compound; space group; case; observed; theory; remark; result
B₂O₆PbSn; R3̄, No. 148; neutral Pb_Sn, 40-atom cell; -; SCAN; -; "theoretical largest energy gap near the Fermi level 2.340 eV; theoretical E_LUMO − E_HOMO 2.340 eV"
ordered Sn₀.₅Ge₀.₅; R3̄m, No. 166; -; -; AM05; -; mean atomic volume 29.0 A^3/atom
wurtzite zinc oxide(112̄0) surface; P6₃mc, No. 186; 9.9 Å film; ZnO (P63mc): ionisation energy 7.3 eV (n-type, photoelectric emission); HSE06@PBE; -; ionisation energy 7.60 eV
GeSi11; C2; neutral H interstitial, 36-atom cell, Si-rich; -; revPBE; doubtful: it includes the strain energy of another functional's geometry; energy of formation 1.63 eV
GeSiC2; P63mc; neutral O interstitial, 32-atom cell; -; PBEsol; -; max. displacement of host atoms 0.395 Å
CIn₂La₆O; P4/mmm, No. 123; Ba_La (next to 2 C), 16.7% Ba; -; RPBE; -; density of states within about 0.4 eV of the Fermi energy 0.673 states/eV per atom
CrB4; Pnnm; (010) surface, 8.2 Å film; -; PBEsol; -; density of states within about 0.2 eV of the Fermi energy 0.322 states/eV per atom
ordered In₀.₅Ga₀.₅Sb; Pmn2₁, No. 31; -; -; r2SCAN; -; formation energy -0.22 eV atom⁻¹
InGaSe2; P3m1; -; -; PBE+D3(BJ); -; "unit-cell edge length a 3.897 Å; cell length c 16.29 Å; volumetric mass density 5.309 g cm⁻³; mean nearest-neighbour distance 2.571 Å; mean interlayer d-spacing 8.145 Å"
Fe2Ni; P-3m1; (10-10) surface, 3.5 Å film; -; PBE; -; "density of states within about 0.2 eV of the Fermi energy 1.201 states/eV per atom; spin polarisation of the electronic states near the Fermi level -71.35 %; max. atomic spin moment m_s 2.833 μB"
CoFe; R-3m; (11-20) surface, 5.0 Å film; -; PBEsol; -; E_vac − E_F 4.30 eV
InN₄ScY₂(010) surface; C2/m, No. 12; 8.4 Å film; -; PBE; doubtful: it includes the strain energy of another functional's geometry; surface energy σ 2.19 J m⁻²
cuprite (cuprous oxide); -; (111) slab, 5.0 Å film; -; MACE-MPA-0 (machine-learned potential); -; surface energy σ 0.76 J m⁻²
strontium zirconate(001) surface; Pnma, No. 62; 11.5 Å film; -; PBE; -; EA 1.69 eV
Be4SeS3; P-43m; -; -; BLYP; -; "highest zone-center phonon frequency of the computed cell 631.7 cm^-1; energy of mixing ΔE_mix (reference states: BeSe and BeS, both in space group F4̄3m) 13.78 meV per atom"
WMoSi4; -; (010) film, about 8 Å thick ({001} on the underlying tetragonal axes), with Al for the outermost Si; -; revPBE+SOC; doubtful; density of states within about 0.2 eV of the Fermi energy 0.753 states/eV per atom